formula, space group, case, functional, remark, result
"amorphous mixed oxide of indium, gallium and zinc in the atomic proportions 2:1:2", -, "O atom (neighbours Ga at 1.85 Å (which has 4 O), Zn at 1.92 Å (4 O), Zn at 2.15 Å (4 O), Zn at 2.19 Å (4 O); 3.6 Å from the defect) at an O vacancy holding one H (charge -1; as H on metal; the missing O was bonded to 1 In, 1 Ga and 1 Zn; nearest metals Ga at 1.8 Å, Zn at 2.0 Å, In at 2.5 Å, Zn at 3.0 Å and Zn at 3.3 Å)", LAK on r²SCAN geometries, "such values missed their lab check; a learned potential made the glass; it may ionize in a larger cell; metals trap two of the electrons, and in HSE06 such forms are almost never as stable as charge +1; includes a lasting rearrangement of the glass", ¹⁷O QCC (C_Q) -3.15 MHz; EFG tensor asymmetry 0.23
amorphous SiO2 with one OH group to six Si (modelled as Si36O75H6), -, "one H2O molecule, at one cell's bottleneck, centred 2.34 Å from the nearest atom of the undisturbed glass, closest contact H to O 2.34 Å", rev-vdW-DF2 on r²SCAN+rVV10 geometries, not checked against measurements; the glass is a bond-switching model; a lower path may be missing, "activation energy for permeation, from the gas phase to the top of the easiest path through the glass -0.12 eV; diffusion barrier (highest point on the lowest-barrier path through the glass, relative to the lowest-energy site) 0.61 eV"
"amorphous mixed oxide of indium, gallium and zinc in the atomic proportions 2:1:1", -, "O atom (bonded to 1 In, 1 Ga and 2 Zn at 1.81 to 2.55 Å), no defects, quench #5", HSE06 on r²SCAN geometries, such values missed their lab check; a learned potential made the glass, ¹⁷O QCC (C_Q) -4.72 MHz
gas-phase reaction BH2Me → BHMe + H, -, -, a collision-limit estimate on PBE0-D3(BJ), not checked against measurements, log10 of an upper bound on the high-pressure rate constant in s⁻¹ at 200 °C -29.5; log10 of an upper bound on the high-pressure rate constant in s⁻¹ at 300 °C -21.4; log10 of an upper bound on the high-pressure rate constant in s⁻¹ at 400 °C -15.7
gas-phase dissociation InMe3(C2H4) → InMe3 + C2H4, -, -, r²SCAN-D4//ωB97X-D3(BJ), not checked against measurements, bond dissociation energy D_0 0.30 eV
Mo3Al, "Pm-3n, #223", F interstitial, r²SCAN, -, relaxation volume in a 216-site supercell 12.5 Å³; minimum interatomic distance between the defect atom and Al 1.75 angstrom; Bader charge on the F point-defect atom -0.93 e
rs-GaN with 4.17 cation% Zn and 4.17 cation% Hf, -, "zero pressure, one Ga44Zn2Hf2N48 SQS", r²SCAN+rVV10, -, average AIM (Bader) charge of Ga 1.75 e; average AIM (Bader) charge of Hf 2.46 e; average AIM (Bader) charge of Zn 1.21 e; average AIM (Bader) charge of N -1.76 e
amorphous Ga-Zn mixed oxide with a molar Ga-to-Zn ratio of 2:1, -, "O atom (bonded to 3 Ga at 1.87 to 1.93 Å) (the lower in coupling of 2 such), no defects, quench #1", LAK on r²SCAN geometries, such values missed their lab check; a learned potential made the glass, ¹⁷O QCC (C_Q) 5.19 MHz